K2PO4 (C2/m) was studied in r²SCAN, where its enthalpy of formation equals -2.23 eV atom⁻¹.
Ce3Ta2Si3 (P6_3/mcm) was studied in PBE, where its enthalpy of formation equals -0.44 eV atom⁻¹.
Within r2SCAN+rVV10, Ca2(O2)Cl2 (C2/m) is found to have an enthalpy of formation of -2.47 eV atom⁻¹.
Within r2SCAN+rVV10, RbCuTe (P63/mmc) is found to have an enthalpy of formation of -0.68 eV atom⁻¹.
Within r²SCAN, half-Heusler TiNiSb is found to have an enthalpy of formation of -0.56 eV atom⁻¹.
RhPtSb2 (P-3m1) was studied in BEEF-vdW, where its enthalpy of formation equals -0.39 eV atom⁻¹.
CaInCl3 (Cmcm) was studied in r²SCAN, where its enthalpy of formation equals -2.04 eV atom⁻¹.
ScHf5As6Se12 (P31m) was studied in r²SCAN, where its enthalpy of formation equals -1.16 eV atom⁻¹.
Within r²SCAN, Li2BeSiO4 (I-4) is found to have an enthalpy of formation of -2.81 eV atom⁻¹.
AuI (P42/ncm) was studied in r2SCAN+rVV10, where its enthalpy of formation equals -0.03 eV atom⁻¹. Measurements on it find a formation enthalpy of 0.0043 eV/atom (298 K).
Ce2NiCu (Fm-3m) was studied in r²SCAN, where its enthalpy of formation equals -0.08 eV atom⁻¹.
ordered K0.2Na0.8Cl (R-3m) was studied in r²SCAN, where its enthalpy of formation equals -2.11 eV atom⁻¹.
Within PBE, LaYIr2 (Pmmn) is found to have an enthalpy of formation of -0.69 eV atom⁻¹.
Pd7TlH (F-43m) was studied in r²SCAN, where its enthalpy of formation equals -0.12 eV atom⁻¹.
Zr3Hg (Pm-3m) was studied in PBEsol, where its enthalpy of formation equals -0.22 eV atom⁻¹.
Within r²SCAN, TmAgS2 (I4_1md) is found to have an enthalpy of formation of -1.55 eV atom⁻¹.
Within r²SCAN, CaLa2PtGe2 (C2/m) is found to have an enthalpy of formation of -0.97 eV atom⁻¹.
Ti2Nb3Ge3 (P3) was studied in LDA, where its enthalpy of formation equals -0.60 eV atom⁻¹.
Li2SrNb2O7 (Cmc2_1) was studied in r²SCAN, where its enthalpy of formation equals -2.92 eV atom⁻¹.
ZrRhP (Pnma) was studied in PBEsol, where its enthalpy of formation equals -1.40 eV atom⁻¹.
PbZrO3 (R3c) was studied in r²SCAN, where its enthalpy of formation equals -2.71 eV atom⁻¹.
NaHf2Pd2 (I4/mmm) (no spin) was studied in r²SCAN, where its enthalpy of formation equals -0.43 eV atom⁻¹.
Within PBE, CsBa4Au5 (Cmcm) is found to have an enthalpy of formation of -0.66 eV atom⁻¹.
Within r²SCAN, LiRh6As4 (P-6m2) is found to have an enthalpy of formation of -0.59 eV atom⁻¹.